First-principles data

Task: estimate the r²SCAN result for a (001)-oriented surface of HoCo2Ge2 (space group I4/mmm) (Ge termination above 2 Co and, on the other side, Ho termination above Ge).
Answer: mean surface energy 1.46 J/m² and mean tensile surface stress averaged over directions 0.3 N/m